Calculated properties

Calculations on the gas-phase dissociative electron attachment e⁻ + APTES → CH3CH2OSi(OCH2CH3)CH2CH2CH2NH2 + OEt⁻ (parent molecule: (3-aminopropyl)triethoxysilane) with PBE0-D3(BJ)//ωB97X-D3(BJ) (remark: not checked against measurements) yield a thermochemical threshold energy at 0 K of 3.35 eV.

Calculations on a Zn atom (bonded to 3 O and 1 H; to 3 O without the defect; 1.91 Å from the defect) at interstitial H (charge -1; as H on metal; nearest metals Ga at 1.6 Å, Zn at 1.9 Å, Zn at 2.6 Å, Ga at 2.7 Å and Ga at 3.1 Å) in In-Ga-Zn oxide (amorphous, 1:3:6 metal atomic ratio) with HSE06 on r²SCAN geometries (remark: such values missed their lab check; a learned potential made the glass; usually not the lowest form at this charge) yield a quadrupole coupling C_Q of ⁶⁷Zn of 43.2 MHz.

With DFT (r2SCAN), we obtain for interstitial copper (Cu_i) diffusion in zirconium in P63/mmc (remark: not checked against measurements; a lower path may be missing; activation energies built on it missed their lab check) a migration barrier (in all three dimensions) of 0.23 eV.

Calculations on Ta on Hf's site in a stack of monoclinic HfO2(001) between TaC(001) electrodes (3.3 Å from the electrode's outer plane at interface 1, in the monoclinic HfO2, at a site bonded to 1 C + 5 O, 7.5×10¹³ per cm²) with DFT (PBEsol) (remark: one site in one model; the defect moves or rebonds away from this site; includes another atom's leaving its site; includes a wider rearrangement of the stack; another form of the defect shifts it differently; only its sign was checked against measurements) yield a shift of the electron barrier (positive if the effective work function rises) of 0.60 eV.

Calculations on Al_Au–V_Au defect complex in purple plague in Fm-3m with PBEsol + transition-state theory with r²SCAN vibrations (remark: the same calculation in r2SCAN missed its lab check on diffusion in compounds) yield a log10 of the defect's own diffusion coefficient in cm²/s at 300 °C of -15.4.

With DFT (LDA), we obtain for a bilayer of MoSSe (S-Mo-Se from the bottom) on WSe2 midway between AbA BaB and AbA CbC stacking (stacking notation starts at the bottom, capitals mark anions, common in-plane lattice imposed on the layers) (remark: not checked against measurements) an energy relative to AbA BaB stacking of 29.16 meV per unit cell, an interlayer spacing between the facing atomic planes of 3.132 Å and an electrostatic potential step (vacuum above minus below) of 562.8 mV.

With DFT (r2SCAN), we obtain for an O atom (bonded to 2 Ga and 1 Zn at 1.84 to 1.97 Å) in In-Ga-Zn oxide (amorphous, 1:3:2 metal atomic ratio) (pristine structure from quench run 2) (remark: such values missed their lab check; a learned potential made the glass) a quadrupole coupling C_Q of ¹⁷O of 5.73 MHz and a field-gradient asymmetry η of 0.36.

With CCSD(T)//ωB97X-D3(BJ), we obtain for gaseous RuCp (name: (cyclopentadienyl)ruthenium) (remark: not checked against measurements) an adiabatic ionization energy of 5.65 eV and a vertical electron affinity of 0.59 eV.

With DFT (PBEsol), we obtain for wurtzite-structure ZnO with 16.7% of its cation sites occupied by Be (cell and ions relaxed to zero stress, single Zn40Be8O48 SQS cell) (remark: not checked against measurements) a longitudinal sound speed along c at open circuit of 6.74 km/s.

With r²SCAN on r²SCAN+rVV10 geometries, we obtain for intact adsorbed acetic acid on O-covered Ir(111) (0.25 ML, fcc sites, 2×2) (surface coverage 0.98 nm⁻²) (remark: at best metastable, as a reacted form is lower) a work function with the adsorbate of 4.73 eV.

With ωB97M-V/SMD//B3LYP-D4 with no outer waters, we obtain for [Ga(C6H4O2)2(H2O)]− in water (trigonal bipyramidal, singlet, ligand bound by 4 phenolic O; ligand, in any protonation state: catecholate) a HOMO energy of -7.433 eV, a LUMO energy (may be a diffuse state) of 0.656 eV, a continuum solvation energy of -265.9 kJ/mol and a dipole moment (about the center of mass) of 6.94 D.

Calculations on Li interstitial in a-Ta2N (optimized from starting points in the largest free-volume pockets, avg. over sites) with PBEsol on r²SCAN geometries (remark: the same calculation in r2SCAN missed its lab check; a learned potential made the glass; the glass settled further at some sites; other atoms move most in some hops; single hops understate the barrier to diffusion) yield a barrier of the easiest single hop of 1.41 eV and a solution energy at the easiest hop's saddle (against bulk Li) of 1.12 eV.

With r²SCAN+rVV10, we obtain for monolayer WSe2 sandwiched between two MoSe2 monolayers in AbA BcB CbC registry (lettered from the bottom) (stacking notation starts at the bottom, capitals mark anions, common in-plane lattice imposed on the layers) (remark: not checked against measurements) a valence band maximum relative to the vacuum above (at Γ) of -5.205 eV, a share of the valence band maximum on layer 1 from the bottom of 16 %, a share of the valence band maximum on layer 2 from the bottom of 66 %, a share of the valence band maximum on layer 3 from the bottom of 18 %, a conduction band minimum relative to the vacuum above (at K) of -4.048 eV and a share of the conduction band minimum on layer 1 from the bottom of 100 %.

Calculations on (benzene)(1,3-cyclohexadiene)ruthenium adsorbed on a full inhibitor layer of acetic acid (bound by AcOH + OH* → C2H3O2* + H2O; 0.7 per nm²) on SiOCH model surface of methylated a-SiO2 (2.8 Si-CH3/nm², 1.4 OH/nm²) (1.45 nm² surface unit cell) with transition-state theory on HSE06-D3(BJ)//r²SCAN+rVV10 (remark: not checked against measurements; one patch of a glass that a learned potential made; the slab may have a lower form; with estimated vibrations) yield a log10 of the rate constant of molecular desorption in s⁻¹ (150 °C) of 10.9 and a log10 of the rate constant of molecular desorption in s⁻¹ (250 °C) of 12.2.

With RPBE on rescaled r²SCAN geometries, we obtain for F trapped at a vacancy of Si in TiSi in Pnma (F next to 3 Ti, including the vacancy's formation, F taken from F2 gas, removed Si referred to the pure element) (remark: not checked against measurements) a solution energy (without zero-point energy) of -0.85 eV and a solution energy (with zero-point energy from r2SCAN) of -0.83 eV.

With HISS, we obtain for cobalt on the boron site (Co_B) in cubic boron arsenide (N↑ − N↓ equivalent to 2 μB at q = 0 and 3 μB at q = -1) (remark: such values missed their lab check) an emission width at 0 K (electron capture at charge 0) of 0.13 eV.

With LAK on r²SCAN geometries, we obtain for an O atom (bonded to 4 In; 3.12 Å from the defect) at an O vacancy holding one H (charge -1; as H on metal; the missing O was bonded to 4 In; nearest metals Ga at 1.7 Å, In at 1.7 Å, In at 1.8 Å, In at 3.2 Å and Zn at 3.6 Å) in In-Ga-Zn oxide (amorphous, 4:1:1 metal atomic ratio) (remark: such values missed their lab check; a learned potential made the glass; it may ionize in a larger cell; metals trap two of the electrons, and in HSE06 such forms are almost never as stable as charge +1) a quadrupole coupling C_Q of ¹⁷O of 1.63 MHz.

Calculations on iron on the hafnium site (Fe_Hf) in ordered Hf0.5Zr0.5O2 in Pc (polar orthorhombic phase, Hf and Zr in alternate (001) planes, charge 0, spin 3, about C1 symmetry, nucleus: O with 1 Fe at 2.09 Å, 1 Hf at 2.31 Å and 1 Zr at 2.32 Å, 2.09 Å from the atom with the most spin) with hybrid DFT (HSE06) (remark: a lower, rearranged state exists) yield a principal ¹⁷O hyperfine value (smallest in size) of 1.26 MHz, a principal ¹⁷O hyperfine value (middle in size) of 6.89 MHz, a principal ¹⁷O hyperfine value (largest in size) of -54.3 MHz and a core-polarization part of the isotropic ¹⁷O hyperfine coupling of 19.3 MHz.

With r²SCAN+rVV10//rev-vdW-DF2, we obtain for RhF2 on the mixed aluminum/rhodium-terminated RhAl (110) surface (remark: the same calculation in rev-vdW-DF2 missed its lab check) a formation energy (against Rh(s), HF(g) and H2(g)) of -0.38 eV.

Calculations on β-Si3N4(0001) with 6.0 F and 6.0 NH per nm², after adsorbing 1.3 HF per nm² (1.50 nm² cell) with RPBE//r²SCAN+rVV10 (remark: a rebuilt layer, which a real surface needn't reach) yield a shift of the vacuum level from the unmodified surface (against the potential deep in the slab) of 0.07 eV.

Calculations on electron-impact polar dissociation of Co(OAc) gas to OAc⁻ + Co⁺ with PBE0-D3(BJ)//ωB97X-D3(BJ) (remark: not checked against measurements) yield a thermochemical threshold energy at 0 K of 8.22 eV.

Calculations on a Cl atom (bonded to Al, and to Hf of the surface) of intact adsorbed AlMe2Cl on bare monoclinic-phase HfO2 (-111) substrate (surface coverage 0.76 nm⁻²) with PBEsol ΔSCF on r²SCAN+rVV10 geometries (remark: its lab check passed, but had no case like this) yield a core-level Cl 2p3/2 binding energy (from the vacuum level of the adsorbate-free surface, calibrated to one measured line) of 204.30 eV.

Calculations on a Zn atom (neighbours O at 1.90, 1.93, 2.00 and 2.09 Å; nearest metal Ga at 2.85 Å; 5.06 Å from the defect) at an O vacancy (charge +1; the missing O was bonded to 2 Ga and 1 Zn; nearest metals Ga at 1.7 Å, Ga at 2.5 Å, Zn at 2.8 Å, Ga at 3.4 Å and Ga at 3.6 Å) in amorphous Ga-Zn-O with Ga:Zn = 5:1 with HSE06 on r²SCAN geometries (remark: not checked against measurements; a learned potential made the glass; it may ionize in a larger cell; the isotropic part lacks core polarization; this form is never the stable one in HSE06) yield an isotropic ⁶⁷Zn hyperfine coupling of 21.8 MHz, a principal ⁶⁷Zn hyperfine value (smallest in size) of 21.2 MHz, a principal ⁶⁷Zn hyperfine value (middle in size) of 21.4 MHz and a principal ⁶⁷Zn hyperfine value (largest in size) of 22.7 MHz.

Calculations on near-interfacial H_i defect in an a-ZrO2/a-Al2O3 stack (d = 0.6 Å from interface 1 into a-Al2O3, bonding: 1 O (q = +1), 2 Zr (q = -1)) with hybrid DFT (HSE06) (remark: one site in one model; this method missed its lab check) yield a transition level above valence band of amorphous ZrO2 (+1/-1) of 3.76 eV, a transition level below conduction band of amorphous ZrO2 (+1/-1) of 1.30 eV, a transition level above valence band of amorphous Al2O3 (+1/-1) of 3.79 eV and a transition level below conduction band of amorphous Al2O3 (+1/-1) of 1.65 eV.

With transition-state theory with Eckart tunneling on ωB97M-V//ωB97X-D3(BJ) (ωB97X-V for some structures), we obtain for the gas-phase oxidative addition Ru(PhEt) + H2O → RuH(PhEt)(OH) (PhEt: ethylbenzene) (remark: this method missed its lab check on rates; needs a change of spin, so may be far slower; may be far slower at low pressure) a log10 of the reaction probability per collision (100 °C, singlet path, high-pressure limit) of -8.9, a log10 of the reaction probability per collision (200 °C, singlet path, high-pressure limit) of -8.1, a log10 of the reaction probability per collision (300 °C, singlet path, high-pressure limit) of -7.5 and a log10 of the reaction probability per collision (400 °C, singlet path, high-pressure limit) of -7.1.

Calculations on the CO/Ru(10-15) adsorption system with rev-vdW-DF2 (remark: this method missed its lab check on binding energies) yield a harmonic free energy of adsorption at 10 Pa (200 °C) of -0.96 eV, a harmonic free energy of adsorption at 10 Pa (300 °C) of -0.71 eV and a harmonic free energy of adsorption at 10 Pa (400 °C) of -0.46 eV.

Calculations on oxygen on the arsenic site (O_As) in zinc-blende aluminum arsenide in F-43m (q = +1, with off-site relaxation of the oxygen atom) with hybrid DFT (HSE06) yield an on-site force constant of O (softest direction) of 5.7 eV/Å², an on-site force constant of O (intermediate direction) of 10.5 eV/Å² and an on-site force constant of O (stiffest direction) of 10.5 eV/Å².

With vdW-DF2, we obtain for WF6 adsorbate on the clean (110) surface of tantalum (coverage 0.81 × 10¹⁴ cm⁻², molecular state) (remark: the same calculation in r2SCAN+rVV10 missed its lab check; at best metastable, as a reacted form is lower in r2SCAN+rVV10) an adsorption energy (negative if bound) of -1.76 eV.

With r²SCAN+rVV10//rev-vdW-DF2, we obtain for solid Si5H8Cl4 (SMILES Cl[SiH2][Si]([SiH2]Cl)([SiH2]Cl)[SiH2]Cl) (I-4 molecular crystal with 1 formula unit in the primitive unit cell) (remark: the same calculation in rev-vdW-DF2 missed its lab check on differences between like compounds; melting and decomposition are ignored; a very soft mode may overstate the entropy and pressure) a log10 of the vapor pressure in Pa (25 °C) of 0.9, a log10 of the vapor pressure in Pa (75 °C) of 3.7, a log10 of the vapor pressure in Pa (125 °C) of 5.7 and a sublimation temperature at a vapor pressure of 1 Torr of 318 K.

Calculations on polar orthorhombic (Pca21) Hf0.5Zr0.5O2 with Ce on 18.8% of the cation sites (stress-free, one quasi-random Hf13Zr13Ce6O64 cell, uniform polarization reversal with the polar and spacer layers swapping roles) with r²SCAN+rVV10 (remark: not checked against measurements) yield a switching barrier of 26.2 meV per formula unit, an energy of the reversed state relative to the start, with the dopants left in place of 1.7 meV per formula unit and a spontaneous polarization (half the charge switched along c) of 45.0 μC/cm².

Calculations on Ca4Rh3H12 in Im-3m (after r2SCAN structural relaxation) with hybrid DFT (HSE06) yield a mean Fermi velocity of 9.63 ×10⁵ m/s.

Calculations on the isolated neutral I–Bi diatomic system (lowest electronic state found, unrestricted calculation) with scalar-relativistic r²SCAN yield an expectation value of S² (1.5 Å apart) of 2.01, an expectation value of S² (1.6 Å apart) of 2.01, an expectation value of S² (1.8 Å apart) of 2.01, an expectation value of S² (2 Å apart) of 2.01, an expectation value of S² (2.2 Å apart) of 2.01 and an expectation value of S² (2.4 Å apart) of 2.01.